Calculations on Ti3Ge in Cmcm with DFT (LDA) yield a Debye characteristic temperature from elastic data of 427.7 K.

With WC, we obtain for ordered Ta0.75Nb0.25B in Pm-3m (remark: doubtful: it includes the strain energy of another functional's geometry) an enthalpy of formation of -0.66 eV atom⁻¹.

With SOGGA, we obtain for a (100) film of MnGe4Se5 (about 9 Å thick) an E_vac − E_CBM of 3.71 eV.

Calculations on neutral antimony on the phosphorus site (site 1 of 3) in ordered Ga0.5Al0.5P0.5Sb0.5 in P3m1 (48-atom supercell, elemental reference states) with r2SCAN+D3(BJ) yield an E_f of 0.58 eV.

Calculations on substitutional gallium on the silicon site in La3CuSiS7 in P63 (substitution level 1/4) with vdW-DF-cx (remark: doubtful: it includes the strain energy of another functional's geometry) yield an energy of substitution of 1.15 eV.

Calculations on RhAuGa3 in C2/m with DFT-r2SCAN yield a shortest interatomic distance of 2.483 Å.

With mBEEF, we obtain for ordered Ag2Te0.5Se2.5 in I4/m a density of states within about 0.4 eV of the Fermi energy of 0.474 states/eV per atom.

Calculations on a neutral tungsten monovacancy (8-fold site) in Ta2W3Mo2 in C2/m (28-atom supercell, elemental reference states) with DFT-HSE06 (remark: doubtful: it includes the strain energy of another functional's geometry) yield an E_f of 4.35 eV.

Calculations on neutral sulfur on the magnesium site in Mg2CrCo3S8 in R-3m (28-atom supercell, elemental reference states) with DFT-PBEsol (remark: not the ground state) yield an E_f of 3.40 eV.

Calculations on a neutral Ba vacancy in BaPd2Bi3 in R-3m (24-atom cell, from the pure elements) with DFT-PBEsol yield an E_f of 3.40 eV.

Calculations on a (100)-oriented surface of FeRhCo2 in I-4m2 (7.2-Å-thick slab) with DFT-HSE06 yield a computed VBM–CBM gap of 0.00 eV.

With DFT-PBEsol, we obtain for the (100) surface of ScIn4N5 in I4/m (14.6 Å film) an E_surf of 1.21 J/m².

With PBE0, we obtain for substitutional indium on the gallium site (site 1 of 2) in ordered Ga0.75Al0.25P in C2221 (substitution level 1/12) a computed width of the largest electronic gap close to EF of 2.941 eV and a computed energy of the lowest unoccupied state relative to the highest occupied state of 2.941 eV.

With DFT-r2SCAN, we obtain for ordered CrGaSe1.5S1.5 in Cm a net spin moment of 0.60 Bohr magnetons per atom.

Calculations on substitutional vanadium on the titanium site (site 2 of 3) in Ti4Mo3Al9 in P4/mmm (substitution level 1/8) with DFT-PBEsol yield a density of states within about 0.4 eV of the Fermi energy of 0.641 states/eV per atom.

With DFT-HSE06, we obtain for a (001)-oriented surface of ScAlGe in I4/mmm (13.7-Å-thick slab) (remark: doubtful: it includes the strain energy of another functional's geometry) an E_surf of 0.94 J/m².

Calculations on TeSeO4 in Ima2 with DFT-HSE06 yield a lattice constant a of 6.729 Å, a b-axis length of 12.68 Å, a c-axis lattice parameter of 4.518 Å, a volumetric mass density of 4.663 g/cm^3, an average nearest-neighbour interatomic distance of 1.760 Å and an avg. distance from Se to its 3 NNs of 1.704 Å. Measurements on TeSeO4 (Cc) find a density of 4.927 g/cm³ (X-ray diffraction).

Calculations on Y3GeTe2 in Immm with SOGGA yield a density of states within about 0.4 eV of the Fermi energy of 0.340 states/eV per atom.

Calculations on substitutional boron on the carbon site (next to 2 Hf and 4 Zr) in HfZr6C2N5 in Imm2 (substitution level 1/4) with DFT-r2SCAN yield an energy of substitution of 0.86 eV.

Calculations on In2ZrF6 in C2/m with DFT-PBEsol (remark: doubtful: it relaxed to a cell whose proportions differ from the given one's by over 8%) yield a lowest q = 0 optical phonon frequency ν_opt (minus sign if imaginary) of 34.07 cm-1.

With DFT-PBEsol, we obtain for a neutral cadmium monovacancy (site 2 of 3) in ordered Mg0.25Cd0.75Se in P3m1 (32-atom supercell) (remark: doubtful: the moment doesn't fit the electron count, so bands are partly filled on this k-mesh) a total spin magnetic moment of the cell of 0.823 μ_B and a largest atomic spin magnetic moment of 0.150 μ_B.

With HISS, we obtain for a (010)-oriented surface of TiCoSn in Pnma (8.1-Å-thick slab) a density of states within about 0.2 eV of the Fermi energy of 0.575 states/eV per atom.

With DFT-PBEsol, we obtain for the (001) surface of PdAu2Cu2Zn2 in C2/m (12.5 Å film) an E_surf of 1.54 J/m².

Calculations on substitutional gold on the iridium site in L12 TaIr3 in Pm-3m (substitution level 1/24) with DFT-HSE06 yield a density of states within about 0.4 eV of the Fermi energy of 0.263 states/eV per atom.